Computed values

| formula | space group | case | functional | remark | result |
|---|---|---|---|---|---|
| orthorhombic Rh3In | #59 | (100) facet, 4.5 Å slab | LDA | - | work function 5.1 eV |
| tetragonal Co4CuNi3P4 | #121 | - | PET-OMat-S (machine-learned potential) | - | cell volume per atom 11 Å^3/atom |
| orthorhombic Ru3B | #63 | (110) facet, 8.0 Å slab | r2SCAN+D3(BJ)-ATM+SOC | - | DOS within ~0.2 eV of E_F 1.037 states/eV per atom |
| monoclinic In6GaAs2Sb5 | #8 | - | HSE | - | computed electronic gap between occupied and empty levels 0.015 eV |
| orthorhombic Ti2VO6 | #58 | (100) facet, 4.7 Å slab | r²SCAN | - | largest local magnetic moment (spin contribution) 0.721 μB |
| tetragonal Zr8Zn7Cu | #139 | two solute atoms near each other | r2SCAN+SOC | doubtful | pair interaction energy (negative = attractive) 0.075 eV |
| orthorhombic CaPtAl | #62 | - | HSEsol | - | computed energy band gap 0.0 eV |
| monoclinic Ti7WSn2C4P2 | #8 | two solute atoms near each other | HSE | doubtful: it includes the strain energy of another functional's geometry | pair interaction energy (negative = attractive) -0.070 eV |
| KH3Cu2P2O8F2 | C2/m | neutral O vacancy (site 1 of 3), 36-atom cell | HISS | - | total spin magnetic moment of the cell 2 μB; largest local magnetic moment (spin contribution) 0.825 μB |
| rhombohedral CoNi | #166 | (0001) facet, 8.0 Å slab | MEAM (force field) | - | surface energy per unit area 1.6 J m⁻² |
| orthorhombic Ta8Pt | #69 | Zr_Ta defect (next to 8 Ta), 1 in every 32 substituted | PET-OMat-S (machine-learned potential) | - | energy of substitution 0.5 eV |
| ZrCu5Al7 | C2 | neutral Al vacancy (next to 7 Al, 6 Cu and 1 Zr), 26-atom cell | GGA-PBEsol | - | DOS within ~0.4 eV of E_F 0.307 states/eV per atom |
| tetragonal BaMgPF | #129 | (101) facet, 7.8 Å slab | r²SCAN | - | computed energy band gap 1.8 eV |
| rhombohedral Ta2PtAl3 | #166 | neutral Pt_Al defect, pure-element reservoirs, 24-atom supercell | SevenNet-l3i5 (machine-learned potential) | - | energy of formation -0.9 eV |
| beta-ZrSi | - | In_Si defect, 1 in every 12 substituted | r2SCAN+SOC | - | DOS within ~0.4 eV of E_F 0.313 states/eV per atom |
| LaAg2Zn2 | - | (100)-oriented slab, ~8 Å thick, indexed on the ordered crystal's axes, outermost Ag replaced by Au | SOGGA | - | work function 3.6 eV |